## aqueous conversion of [MoO2(C4H4O6)(OH)(H2O)]⁻ (distorted octahedral, singlet, ligand bound by 1 alcohol O and 1 carboxyl O, protonated at alcohol O and carboxyl O) to [MoO2(C4H4O6)(OH)]⁻ (square pyramidal, singlet, ligand bound by 1 alcohol O and 1 carboxyl O, protonated at alcohol O and carboxyl O), balanced by liquid water; ligand, in any protonation state: L-tartrate
r²SCAN-D4/SMD//B3LYP-D4 with no outer waters results
remark: not checked against measurements
standard-state Gibbs free energy change (25 °C): -4.2 kJ/mol

## ε-CoSi, $\mathrm{Ga_{Co}}$ defect
PBEsol results
remark: not checked against measurements
ΔE^f (hydrostatic, ΔV/V$_0$ = -1.5%): 167 meV
ΔE^f (hydrostatic, ΔV/V$_0$ = +1.5%): -163 meV
ΔE$_f$ at -2% biaxial strain in the (001) plane: 269 meV
ΔE$_f$ at +2% biaxial strain in the (001) plane: -261 meV
ΔE$_f$ at -1% strain under uniaxial stress along [100]: 48 meV
ΔE$_f$ at +1% strain under uniaxial stress along [100]: -48 meV

## CuInP$_2$S$_6$ single layer adopting the CuInP$_2$S$_6$-type lattice, non-polar counterpart constrained to the polar unit cell, with -1% strain applied biaxially
r2SCAN results
remark: not checked against measurements
energy relative to the polar phase: 274.38 meV per 10-atom cell

## a-Ga-Zn-O (cation ratio Ga:Zn = 1:1), O atom (bonded to 1 Ga and 3 Zn; 3.47 Å from the defect) at an O vacancy (charge +2; the missing O was bonded to 2 Ga and 2 Zn; nearest metals Ga at 2.5 Å, Zn at 2.6 Å, Zn at 3.0 Å, Ga at 3.1 Å and Zn at 3.1 Å)
r2SCAN results
remark: not checked against measurements; a learned potential made the glass; without the cell's charged background, about 0.2 eV higher per unit of positive charge; with the core hole its sign may differ
initial-state O 1s core-level binding energy shift relative to the O average in the defect-free film: 0.52 eV
O 1s binding energy shift in the initial-state approximation, relative to the same atom without the defect: 0.16 eV

## electron-impact ion-pair formation from gas-phase Ni(CO) giving CO⁺ + Ni⁻
r²SCAN-D4//ωB97X-D3(BJ) results
remark: not checked against measurements; the double hybrid and the other functionals disagree
thermodynamic threshold (T = 0 K): 14.89 eV

## stepped Cl-covered Si(001)-(2×1) with SB steps of the rebonded type, reaction Si2H6(g) + Cl* → SiH3* + SiH3Cl(g) (exchange with a surface group; the two bonds swap partners) at a surface Si atom that is rebonded to a step, A = 4.73 nm² per surface cell
transition-state theory on r²SCAN+rVV10 results
remark: not checked against measurements
log10(rate/s⁻¹) per free site from the gas at 1 Torr, 400 °C: -13.7
log10(rate/s⁻¹) per free site from the gas at 1 Torr, 600 °C: -10.1
log10(rate/s⁻¹) per free site from the gas at 1 Torr, 800 °C: -7.8
log10(rate/s⁻¹) per free site from the gas at 1 Torr, 1000 °C: -6.2
base-10 logarithm of the rate constant (s⁻¹) at 400 °C, with the adsorbed state as the initial state: -5.3
base-10 logarithm of the rate constant (s⁻¹) at 600 °C, with the adsorbed state as the initial state: -1.4

## As dangling bond (backed by one Al, one Ga and one In) with added F near the interface of Al2O3 on As-terminated In0.5Ga0.5As(001), depth 0.8 Å in In$_{0.5}$Ga$_{0.5}$As from interface 2, between its lower As-terminated (001) face and Al$_2$O$_3$
HSE06 results
remark: one site in one model; the carrier is trapped on other atoms nearby; the site was built around H, so may be tight; a lower structure may be missing; a nearby site is lower; a lower state of another sort isn't counted; not checked against measurements
dissociation energy for release of a free F atom, defect charge q = 0 in both initial and final states: 3.56 eV

## hydroxylated (101) surface of α-cristobalite SiO$_2$, 4.9 OH nm⁻², all single silanols, reaction O-AlCl2* + H2O + H2O → O-AlCl(OH)* + HCl + H2O (co-reactant's ligand exchange; following O-H* + AlCl3 → O-AlCl2* + HCl; the grafted Al is bonded to one O and one OH of the surface), A = 1.63 nm² per surface cell
RPBE//r²SCAN+rVV10 results
remark: not checked against measurements
coadsorption energy E$_{co}$-ads of both molecules before they react, negative if bound: -1.17 eV
reaction energy after desorption of the gaseous product, relative to the separated reactants: 0.09 eV
energy of the adsorbed products relative to the separated reactants, before desorption: -0.14 eV
combined desorption energy of both gas-phase products: 0.23 eV